Computed values

monoclinic HfO₂ in P2₁/c, no. 14, defect pair of a hydrogen interstitial and a nitrogen interstitial (Hᵢ–Nᵢ), N↑ − N↓ equivalent to 1 μB at q = +3 and 0 μB at q = +2, higher-lying local minimum at q = +2; HSE06 (remark: the pair isn't bound at some charges; such energies were too low in their lab check); vertical emission energy if radiative (electron capture at charge +3): 1.85 eV
alpha-quartz SiO₂ in P3₂21, no. 154, gallium replacing silicon (Ga_Si), μ_tot(q = 0) = 1 μB, μ_tot(q = -1) = 0 μB; r2SCAN (remark: such energies were too low in their lab check); vertical emission energy if radiative (electron capture at charge 0): 5.20 eV; vertical photoionization energy (hole release from charge 0): 1.41 eV
beta-Si₃N₄ in P6₃/m, no. 176, osmium replacing silicon (Os_Si), μ_tot(q = -3) = 1 μB, μ_tot(q = -4) = 2 μB; DD-r2SCAN (remark: one charge is never the lowest (negative U); the spin is unsure; an unsure charge correction; such values missed their lab check); vertical emission energy if radiative (electron capture at charge -3): 0.57 eV; vertical photoionization energy (electron release from charge -4): 2.71 eV; vertical emission energy if radiative (hole capture at charge -4): 4.24 eV; vertical photoionization energy (hole release from charge -3): 6.39 eV